Simulation summary

When the complex formed by chlorine replacing sulfur and the hydrogen interstitial in molybdenite (MoS2) [P63/mmc] (2H polytype, at the measured lattice, charge 0, atom: Cl with 2 Mo at 2.53 Å and 6 S at 2.85 to 3.26 Å, part of the defect) is calculated with PBEsol ΔSCF on r²SCAN geometries (remark: such values missed their lab check, which had only other elements), the ΔEB(Cl 2p) relative to Cl_S (q = +1) is -1.80 eV.
We ran DFT (r2SCAN) on B on Si's site next to C on Si's site in β-Si3N4 [P63/m] (charge 0, C1 symmetry, atom: the defect's B, with 4 N as neighbours) and found that its highest local vibrational mode (LVM) frequency with only this atom allowed to move is 802 cm⁻¹, its Einstein-oscillator wavenumber ν̃_E for one atom vibrating along its second-stiffest axis in an otherwise rigid lattice is 728 cm⁻¹ and its ν̃_E (softest axis, all other atoms fixed) is 543 cm⁻¹.
We ran DFT (r2SCAN) on an O atom (bonded to 1 Ga and 2 Zn; 3.47 Å from the defect) at interstitial H (charge +1; as a hydroxyl; nearest metals Ga at 2.3 Å, Zn at 2.5 Å, Zn at 2.6 Å, Ga at 2.6 Å and Zn at 2.8 Å) in a-InGaZnO4 obtained at a quenching rate of 270 K ps⁻¹ (remark: not checked against measurements; a learned potential made the glass; includes a lasting rearrangement of the glass; without the cell's charged background, about 0.2 eV higher per unit of positive charge; with the core hole its sign may differ) and found that its initial-state chemical shift of the O 1s binding energy from its mean in the defect-free film is 0.14 eV and its ΔEB(O 1s, initial state) with respect to the same site in the defect-free cell is -0.02 eV.
We ran r²SCAN with semicore states on an O atom (bonded to 3 Ga and 1 Zn at 1.90 to 2.16 Å) in Ga-Zn-O in the amorphous phase (Ga:Zn at. ratio 2:1) (defect-free quenched configuration #2) (remark: such values missed their lab check; a learned potential made the glass) and found that its C_Q(¹⁷O) is -1.90 MHz.
We ran HISS on La on Hf's site next to interstitial H in monoclinic HfO2 [P21/c] (net spin 2 μB at charge +2 and 1 μB at charge +1) (remark: the same atoms are lower as another defect) and found that its configuration coordinate displacement ΔQ for the +2/+1 transition is 3.65 amu^½ Å and its largest atomic displacement between the +2 and +1 charge states is 0.16 Å.
We ran r²SCAN on HSE06 geometries on Ga on Ti's site in rutile TiO2 [P42/mnm] (charge 0, spin 1/2, about C1 symmetry, nucleus: O with 3 Ti at 1.92 to 2.04 Å, 2.74 Å from the atom with the most spin, mean of 2 alike) (remark: in a test radical the isotropic part was over 25% off the all-electron value) and found that its ¹⁷O Fermi contact term is -4.66 MHz and its ¹⁷O anisotropic HFCC A_aniso (A∥ = A_iso + 2A_aniso) is -4.91 MHz.
When the gas-phase dissociative electron attachment e⁻ + GaCl2(NEtMe) → GaCl(NEtMe) + Cl⁻ is calculated with r²SCAN-D4//ωB97X-D3(BJ) (remark: not checked against measurements), the 0 K thermochemical limit for the reaction is 0.70 eV.
When a neutral He atom interacting with a neutral Al atom in vacuum (lowest state identified, atoms colliding head-on, vs. initial relative kinetic energy) is calculated with scalar-relativistic r²SCAN (remark: not checked against measurements), the classical turning point at 1 eV is 1.693 Å, the classical turning point at 3 eV is 1.312 Å, the classical turning point at 10 eV is 1.004 Å, the classical turning point at 30 eV is 0.764 Å, the classical turning point at 100 eV is 0.515 Å and the classical turning point at 300 eV is 0.3009 Å.